{"compound": "Ni-Ag-Al compound Ni2AgAl3", "space_group": "P2/m", "method": "optB86b-vdW", "computed energy band gap [eV]": 0.00}
{"compound": "indium vanadium nickel selenide (In3V2NiSe6)", "space_group": "P-62m", "method": "SOGGA", "electronic DOS in a window of about ±0.4 eV centered on the Fermi energy [states/eV per atom]": 0.727, "electron spin polarization in an energy window around E_F [%]": 22.21, "max. atomic spin moment m_s [μB]": 0.879}
{"compound": "CuGaSe2 (copper gallium selenide)", "space_group": "P3m1", "expt.": "CuGaSe2 (I-42d): formation enthalpy -316.6 kJ/mol", "method": "MS2", "E_f [eV/atom]": -0.35}
{"compound": "lithium silver chloride (Li4AgCl5)", "space_group": "R3m", "system": "under uniaxial strain of +2% in the [1-100] direction, other dimensions fixed", "method": "GW (G₀W₀@PBEsol)", "computed energy band gap [eV]": 4.91}
{"compound": "Pb2TeI2", "space_group": "R-3m", "method": "r2SCAN+rVV10", "a-axis length [angstrom]": 4.573, "c [angstrom]": 32.37, "ρ_calc [g/cm^3]": 6.765, "mean distance to the closest neighbouring atom [angstrom]": 3.240}
{"compound": "copper indium germanide (Cu3In2Ge)", "space_group": "P6/mmm", "method": "r2SCAN meta-GGA", "ρ_calc [g/cm^3]": 7.774, "mean distance to the closest neighbouring atom [angstrom]": 2.624, "a-axis length [angstrom]": 5.129, "c [angstrom]": 4.620, "⟨d_NN⟩ (Cu site, 10-fold coordination) [angstrom]": 2.636}
{"compound": "cesium potassium sodium selenide (CsKNa2Se2)", "space_group": "P4mm", "method": "DFT (PBEsol)", "average volume per atom [Å^3/atom]": 30.8}
{"compound": "lanthanum gold oxide (LaAuO2)", "space_group": "R-3m", "method": "HISS", "computed energy band gap [eV]": 4.09}
{"compound": "Mg2CdZnTe2Se2", "space_group": "Pmm2", "method": "vdW-DF3-opt1", "CBM effective mass [m_0]": 0.13}
{"compound": "NaCl-type indium(III) phosphide", "system": "uniaxial strain ∥ [111]: -1.5%", "expt.": "unstrained InP (phase not stated): band gap 1.34 eV (ion-implanted)", "method": "HSE06 hybrid DFT", "computed energy band gap [eV]": 0.00}
{"compound": "silver zinc lead sulfide (Ag2ZnPbS4)", "space_group": "I-42m", "system": "under 3 GPa", "method": "HSE06 hybrid DFT", "minimum optical phonon frequency ω_min at the Γ point (imaginary modes negative) [cm⁻¹]": 38.90}
{"compound": "Hf-Zn compound HfZn3", "space_group": "P4/mmm", "method": "HSE06 hybrid DFT", "C33 [GPa]": 113.2, "C44 [GPa]": 77.32, "Poisson's ratio (Voigt–Reuss–Hill average)": 0.278, "polycrystalline longitudinal sound velocity [km s⁻¹]": 4.032, "polycrystalline transverse sound velocity [km s⁻¹]": 2.236, "elastic-constant Debye temperature T_D [K]": 291.4}
{"compound": "YNi2Zn3", "space_group": "P6/mmm", "method": "HISS", "average volume per atom [Å^3/atom]": 15.3}
{"compound": "half-Heusler TiPtGe", "space_group": "F-43m", "system": "under uniaxial strain of +1.5% in the [110] direction, other dimensions fixed", "method": "r2SCAN meta-GGA", "minimum optical phonon frequency ω_min at the Γ point (imaginary modes negative) [cm⁻¹]": 188.2, "average electronic part of the relative permittivity": 17.71, "static refractive index n(0) averaged over directions": 4.209}
{"compound": "Ga2BN2Sb", "space_group": "Cm", "method": "DFT (PBEsol)", "E_f [eV/atom]": -0.24}
{"compound": "LuSc3N2O3", "space_group": "Cm", "method": "r2SCAN+D3(BJ)-ATM", "remark": "doubtful", "hole effective mass (harmonic mean over directions) [m_0]": 3.105}
{"compound": "2H-silver aluminum oxide", "method": "DSH", "computed minimum vertical band gap [eV]": 4.608}
{"compound": "VNi6Sn", "space_group": "P4/mmm", "method": "DFT (PBEsol)", "minimum optical phonon frequency ω_min at the Γ point (imaginary modes negative) [cm⁻¹]": 121.6}
{"compound": "antiperovskite Sr3SnO", "space_group": "Pm-3m", "method": "AM05", "remark": "without LO-TO splitting", "top zone-centre optical mode [cm⁻¹]": 242}
{"compound": "Pd-Au-Ag-In compound PdAuAgIn", "space_group": "I-4m2", "system": "under biaxial strain of -1.2% in the (100) plane", "method": "r2SCAN+SOC", "electronic DOS in a window of about ±0.2 eV centered on the Fermi energy [states/eV per atom]": 0.352, "⟨v_F⟩ [10⁵ m/s]": 10.18, "elastic strain energy [meV/atom]": 1.556, "average in-plane normal stress (+ tensile, − compressive) [GPa]": -1.347}
{"compound": "rubidium sodium indium chloride (Rb2NaInCl4)", "space_group": "P2/m", "method": "r2SCAN meta-GGA", "CBM effective mass [m_0]": 0.70}
{"compound": "Si2C3", "space_group": "I-4m2", "method": "optB86b-vdW", "remark": "doubtful: it includes the strain energy of another functional's geometry", "E_f [eV/atom]": 0.05}
{"compound": "Ca2AlGaTa2O10", "space_group": "C2", "method": "r2SCAN meta-GGA", "hole effective mass (harmonic mean over directions) [m_0]": 2.425, "Γ-point frequency of the computational cell's topmost phonon branch [cm⁻¹]": 927.9}
{"compound": "Ti-Hf-Rh compound Ti2HfRh3", "space_group": "P4/mmm", "method": "SevenNet-l3i5 (machine-learned potential)", "Voigt–Reuss–Hill shear modulus [GPa]": 16.61, "Hill-averaged Young's modulus [GPa]": 48.29, "C11 [GPa]": 178.9, "C12 [GPa]": 177.7, "C13 [GPa]": 164.1, "C33 [GPa]": 200.5}
{"compound": "AuNCO", "space_group": "Cmcm", "method": "GW (G₀W₀@HSE06)", "computed energy band gap [eV]": 2.64}
{"compound": "HgF (mercury(I) fluoride)", "space_group": "I4/mmm", "system": "under 2 GPa", "method": "rVV10", "remark": "without LO-TO splitting", "top zone-centre optical mode [cm⁻¹]": 312}
{"compound": "KSmTe2", "space_group": "R-3m", "method": "DFT (PBEsol)", "E_f [eV/atom]": -1.28}
{"compound": "Pt-Pd-Li-Au compound Pt4Pd6LiAu", "space_group": "I4/mmm", "method": "r2SCAN meta-GGA", "electronic DOS in a window of about ±0.4 eV centered on the Fermi energy [states/eV per atom]": 1.244}
{"compound": "CuZnGe", "space_group": "F-43m", "system": "on the lattice of AuZnGe", "method": "HSE06 hybrid DFT", "computed energy band gap [eV]": 0.00}
{"compound": "Cu2CdSiSeTe3", "space_group": "Cm", "method": "HISS", "computed energy band gap [eV]": 1.67}
{"compound": "Cs2AuCl", "space_group": "Cmcm", "method": "PET-MAD-S 1.6 (machine-learned potential)", "Voigt–Reuss–Hill shear modulus [GPa]": 5.32, "Hill-averaged Young's modulus [GPa]": 14.01, "Poisson's ratio (Voigt–Reuss–Hill average)": 0.316, "polycrystalline longitudinal sound velocity [km s⁻¹]": 1.996, "polycrystalline transverse sound velocity [km s⁻¹]": 1.035, "elastic-constant Debye temperature T_D [K]": 99.54}
{"compound": "rubidium chromium fluoride (RbCrF6)", "space_group": "R-3", "system": "under biaxial strain of -3.6% in the (0001) plane", "method": "PBEsol+DMFT", "highest long-lived on-site d-electron moment in the paramagnetic (PM) phase [μB]": 0.993, "instantaneous d-shell moment (maximum over sites) [μB]": 1.660}